DFT-r2SCAN run on YScIrZn(110) slab (space group F-43m), 9.5 Å thick film finished: nearest-neighbor distance averaged over all atoms = 2.720 angstrom, z_max − z_min of the slab's atomic positions = 7.777 angstrom, shortest interatomic distance = 2.643 angstrom
DFT-r2SCAN run on Au2Al (space group Cmc21), (010) surface, 8.8 Å film finished: nearest-neighbor distance averaged over all atoms = 2.616 angstrom, z_max − z_min of the slab's atomic positions = 7.343 angstrom, shortest interatomic distance = 2.532 angstrom
DFT-r2SCAN run on Mg2Pd4AuBi (space group R-3m), (11-20) surface, 4.5 Å film finished: nearest-neighbor distance averaged over all atoms = 2.658 angstrom, z_max − z_min of the slab's atomic positions = 2.990 angstrom, shortest interatomic distance = 2.600 angstrom
DFT-r2SCAN run on Zr2GaN(11-20) slab (space group R3m), 8.1 Å thick film finished: nearest-neighbor distance averaged over all atoms = 2.268 angstrom, z_max − z_min of the slab's atomic positions = 6.459 angstrom, shortest interatomic distance = 2.110 angstrom
DFT-PBEsol run on ScRu2Bi, slab cut parallel to the (110) plane, about 9 Å thick, with iron in place of the outermost ruthenium finished: nearest-neighbor distance averaged over all atoms = 2.550 angstrom, thickness d from the bottommost to the topmost atom = 8.701 angstrom, distance from a substituent to the closest unsubstituted atom of the slab = 2.572 angstrom
DFT-r2SCAN run on SrZnGa(010) slab (space group Imm2), 11.3 Å thick film finished: nearest-neighbor distance averaged over all atoms = 2.792 angstrom, z_max − z_min of the slab's atomic positions = 10.62 angstrom, shortest interatomic distance = 2.503 angstrom
DFT-r2SCAN run on γ-LiFeO2(001) slab, 4.1 Å thick film finished: nearest-neighbor distance averaged over all atoms = 2.018 angstrom, z_max − z_min of the slab's atomic positions = 2.324 angstrom, shortest interatomic distance = 1.995 angstrom
DFT-r2SCAN run on NaIrS2(11-20) slab (space group P-3m1), 5.4 Å thick film finished: nearest-neighbor distance averaged over all atoms = 2.420 angstrom, z_max − z_min of the slab's atomic positions = 3.970 angstrom, shortest interatomic distance = 2.271 angstrom
DFT-r2SCAN run on GeSiC(010) slab (space group Cm), 6.6 Å thick film finished: nearest-neighbor distance averaged over all atoms = 1.776 angstrom, z_max − z_min of the slab's atomic positions = 5.166 angstrom, shortest interatomic distance = 1.381 angstrom
r²SCAN+D3(BJ) run on BiSb3Se4Te2 (space group Cm), 2D form, 3 layers thick finished: nearest-neighbor distance averaged over all atoms = 2.825 angstrom, thickness d from the bottommost to the topmost atom = 27.14 angstrom, mean interlayer d-spacing = 9.956 angstrom
DFT-r2SCAN run on CoMoAs2(10-10) slab (space group P6_3/mmc), 11.8 Å thick film finished: nearest-neighbor distance averaged over all atoms = 2.374 angstrom, z_max − z_min of the slab's atomic positions = 11.01 angstrom, shortest interatomic distance = 2.275 angstrom
DFT-PBEsol run on Fe3Ga2, (10-11) film, about 8 Å thick, with Mo for the outermost Fe finished: nearest-neighbor distance averaged over all atoms = 2.381 angstrom, thickness d from the bottommost to the topmost atom = 7.682 angstrom, distance from a substituent to the closest unsubstituted atom of the slab = 2.258 angstrom
DFT-r2SCAN run on rock-salt ThN(001) slab, 7.7 Å thick film finished: nearest-neighbor distance averaged over all atoms = 2.522 angstrom, z_max − z_min of the slab's atomic positions = 5.131 angstrom, shortest interatomic distance = 2.478 angstrom
DFT-PBEsol run on RuCoCu, slab cut parallel to the (10-10) plane, about 9 Å thick, with platinum in place of the outermost copper finished: nearest-neighbor distance averaged over all atoms = 2.451 angstrom, thickness d from the bottommost to the topmost atom = 8.230 angstrom, distance from a substituent to the closest unsubstituted atom of the slab = 2.537 angstrom
DFT-PBEsol run on FeCoPt2(110) slab (space group Pmmm), 4.3 Å thick film finished: nearest-neighbor distance averaged over all atoms = 2.522 angstrom, z_max − z_min of the slab's atomic positions = 2.177 angstrom, shortest interatomic distance = 2.472 angstrom
DFT-r2SCAN run on Cu3Ge(0001) slab (space group P6_3/mmc), 12.5 Å thick film finished: nearest-neighbor distance averaged over all atoms = 2.558 angstrom, z_max − z_min of the slab's atomic positions = 10.67 angstrom, shortest interatomic distance = 2.536 angstrom
DFT-r2SCAN run on MgHf5N6(010) slab (space group C2/m), 9.5 Å thick film finished: nearest-neighbor distance averaged over all atoms = 2.182 angstrom, z_max − z_min of the slab's atomic positions = 7.919 angstrom, shortest interatomic distance = 2.080 angstrom
DFT-r2SCAN run on Mg2Y(001) slab (space group I4_1/amd), 20.6 Å thick film finished: nearest-neighbor distance averaged over all atoms = 3.199 angstrom, z_max − z_min of the slab's atomic positions = 18.38 angstrom, shortest interatomic distance = 3.079 angstrom
DFT-HSE06 run on RbKSe5 (space group Cm), (010) surface, 12.6 Å film finished: nearest-neighbor distance averaged over all atoms = 2.641 angstrom, z_max − z_min of the slab's atomic positions = 12.61 angstrom, shortest interatomic distance = 2.327 angstrom
DFT-r2SCAN run on ordered Ba0.5Sr0.25Ca0.25(110) slab (space group P4mm), 6.8 Å thick film finished: nearest-neighbor distance averaged over all atoms = 3.888 angstrom, z_max − z_min of the slab's atomic positions = 3.616 angstrom, shortest interatomic distance = 3.776 angstrom
DFT-r2SCAN run on CuSbSe(100) slab (space group Pmn2_1), 7.7 Å thick film finished: nearest-neighbor distance averaged over all atoms = 2.458 angstrom, z_max − z_min of the slab's atomic positions = 6.094 angstrom, shortest interatomic distance = 2.369 angstrom
DFT-HSE06 run on MgZn3SSe3(11-20) slab (space group P3m1), 9.9 Å thick film finished: nearest-neighbor distance averaged over all atoms = 2.398 angstrom, z_max − z_min of the slab's atomic positions = 8.739 angstrom, shortest interatomic distance = 2.249 angstrom
DFT-r2SCAN run on RhSb2 (space group P21/c), (001) surface, 9.0 Å film finished: nearest-neighbor distance averaged over all atoms = 2.567 angstrom, z_max − z_min of the slab's atomic positions = 7.062 angstrom, shortest interatomic distance = 2.515 angstrom
DFT-r2SCAN run on ThSi2-type YSi2(110) slab (space group I4_1/amd), 13.8 Å thick film finished: nearest-neighbor distance averaged over all atoms = 2.573 angstrom, z_max − z_min of the slab's atomic positions = 12.78 angstrom, shortest interatomic distance = 2.349 angstrom
DFT-r2SCAN run on FeCo4Ni8 (space group C2/m), (100) surface, 7.8 Å film finished: nearest-neighbor distance averaged over all atoms = 2.401 angstrom, z_max − z_min of the slab's atomic positions = 7.189 angstrom, shortest interatomic distance = 2.347 angstrom
r²SCAN+D3(BJ) run on Ti2PS2 (space group R-3m), 2D form, 3 layers thick finished: nearest-neighbor distance averaged over all atoms = 2.429 angstrom, thickness d from the bottommost to the topmost atom = 22.90 angstrom, mean interlayer d-spacing = 8.589 angstrom
DFT-HSE06 run on CaLaAsSe(11-20) slab (space group R3m), 10.7 Å thick film finished: nearest-neighbor distance averaged over all atoms = 2.923 angstrom, z_max − z_min of the slab's atomic positions = 8.767 angstrom, shortest interatomic distance = 2.867 angstrom
DFT-r2SCAN run on Sc4GaGeC2(11-20) slab (space group P-6m2), 6.5 Å thick film finished: nearest-neighbor distance averaged over all atoms = 2.254 angstrom, z_max − z_min of the slab's atomic positions = 4.809 angstrom, shortest interatomic distance = 2.118 angstrom
DFT-r2SCAN run on RhPt2Ga2(11-20) slab (space group P-3m1), 8.2 Å thick film finished: nearest-neighbor distance averaged over all atoms = 2.489 angstrom, z_max − z_min of the slab's atomic positions = 6.459 angstrom, shortest interatomic distance = 2.470 angstrom
DFT-r2SCAN run on AuAg3(010) slab (space group C2/m), 5.7 Å thick film finished: nearest-neighbor distance averaged over all atoms = 2.788 angstrom, z_max − z_min of the slab's atomic positions = 4.175 angstrom, shortest interatomic distance = 2.771 angstrom
DFT-r2SCAN run on Rh8Pt(110) slab (space group I4/mmm), 11.4 Å thick film finished: nearest-neighbor distance averaged over all atoms = 2.646 angstrom, z_max − z_min of the slab's atomic positions = 9.411 angstrom, shortest interatomic distance = 2.619 angstrom
DFT-r2SCAN run on LaRhGa (space group P63/mmc), (11-20) surface, 6.5 Å film (remark: doubtful: the cell's symmetry or starting geometry may have kept it from a lower structure) finished: nearest-neighbor distance averaged over all atoms = 2.681 angstrom, z_max − z_min of the slab's atomic positions = 4.441 angstrom, shortest interatomic distance = 2.376 angstrom